Within HSE06@PBE, Bi2 O2 Se1 (space group I4/mmm) is found to have a calculated bandgap of 1.2 eV.
Within WC, the point defect V_{Cr}× in Cr1 Mo1 N2 (space group Pmm2) (32-atom cell) is found to have a density of states within about 0.4 eV of the Fermi energy of 0.529 states/eV per atom, a degree of spin polarisation around EF of 3.34 %, a total magnetization of the cell of 1.136 Bohr magnetons and a maximum local spin moment of 0.528 Bohr magnetons.
ordered Si0.5Ge0.5 (space group R-3m) was studied in PET-OMat-S (machine-learned potential), where its formation energy equals 0.0 eV atom⁻¹.
A (10-10) film of GaSb (about 8 Å thick, with P for the outermost Sb) was studied in PBEsol, where its average nearest-neighbor distance ⟨dNN⟩ equals 2.418 angstrom, its separation of the outermost nuclei along the surface normal equals 4.715 angstrom and its shortest interatomic distance between a substituted site and the remainder of the film equals 2.277 angstrom.
The (11-20) surface plane of Al1 N3 Sc1 Y1 (space group P3m1) (4.8 Å film) was studied in PBEsol, where its electron affinity (EA) equals 2.9 eV.
Within PBEsol, ordered PbSe0.5Te0.5 (space group R-3m) is found to have a cell length a of 4.435 angstrom, a unit-cell parameter c of 21.71 angstrom, a crystal density of 8.363 g/cc, an average nearest-neighbor distance ⟨dNN⟩ of 3.102 angstrom and a smallest interatomic separation of 3.068 angstrom.
Within PBEsol, the (0001) surface plane of Li1 Zn3 (space group P6_3/mmc) (8.6 Å film) is found to have a surface energy per unit area of 0.9 J m-2.
Within PBEsol, the point defect V_{B}× (site 3 of 4) in ordered Al0.5Ga0.5B2N3 (space group Pm) (24-atom cell, from the pure elements) is found to have a formation energy E_f of 7.3 eV.
Within LDA, the point defect Mg_{In} in ordered In0.25Al0.75P0.25As0.75 (space group Cm) (1 in 4) is found to have a calculated largest eigenvalue gap in the neighborhood of the Fermi level of 1.429 eV and a calculated energy gap between occupied and unoccupied states of 0.000 eV.
The (11-20) surface plane of S2 Se1 Zn3 (space group P3m1) (7.7 Å film) was studied in Stillinger-Weber (force field), where its surface energy per unit area equals 1.1 J m-2.
Within PBEsol, Ga substituting for Sn in Cs2SnI6 (space group Fm-3m) (1 in 4) is found to have a cell length a of 11.47 angstrom, a mean dopant–neighbour distance over the 6 closest atoms of 2.781 angstrom and a ΔV_atom/V_atom of -1.881 %.
Within AM05, LaSnPb2 (space group P4/mmm) (remark: doubtful: it includes the strain energy of another functional's geometry) is found to have an alloy formation enthalpy from the Pm-3m parent compounds LaPb3 and LaSn3 of 7.142 meV per atom.
Within BLYP+D3, a free-standing 2D crystal of Br2 Ge1 La2 (space group R-3m) (2 layers) is found to have an electron affinity (EA) of 3.9 eV.
A (11-20) thin film of In1 Li1 S2 (about 8 Å thick (on the ordered crystal's own axes), with Se for the outermost S) was studied in HSE06@PBE, where its valence band maximum below the vacuum level equals 6.9 eV.
As measured, ZrO2 (phase not stated) has an electron affinity of 2.07 eV. Within LDA, the (100) surface of ZrO2 (space group Pca21) (8.0 Å film) is found to have an electron affinity (EA) of 3.8 eV.
Within PBE, the (100) surface plane of Cu2 Te2 Tl1 (space group I4/mmm) (7.8 Å film) (remark: doubtful: it includes the strain energy of another functional's geometry) is found to have a surface energy per unit area of 0.2 J m-2.
The point defect Mg_{Bi} (site 1 of 2) in ordered BiGa0.5Al0.5O3 (space group R3) (1 in 8) was studied in r²SCAN, where its substitution energy E_sub equals -1.3 eV.
Chevrel-phase LaMo6S8 was studied in r²SCAN (remark: doubtful: the average over energy may be far from the value at the Fermi level itself, and can even change the other way), where its density of states within about 0.4 eV of the Fermi energy equals 0.292 states/eV per atom.
Within r²SCAN, Ni2GeSi (space group Pmc21) is found to have a density of states within about 0.4 eV of the Fermi energy of 0.290 states/eV per atom.
The (010) surface of InI (space group Cmcm) (18.6 Å film) was studied in PBEsol, where its surface energy per unit area equals 0.1 J m-2.
TiNb2N3 (space group Cmcm) was studied in vdW-DF-C09, where its density of states within about 0.4 eV of the Fermi energy equals 0.380 states/eV per atom.
Ir1 Ni1 Si2 (space group Pmn2_1) was studied in r²SCAN, where its density of states within about 0.4 eV of the Fermi energy equals 0.186 states/eV per atom.
ordered KLi4Ta0.5Nb0.5O5 (space group P1) was studied in vdW-DF2 (remark: doubtful: it includes the strain energy of another functional's geometry), where its alloy formation enthalpy from the P-1 parent compounds KLi4NbO5 and KLi4TaO5 equals -0.058 meV per atom.
The (100) surface plane of FeB-type ZrGe (14.2 Å film) was studied in PBE, where its vacuum work function equals 2.8 eV.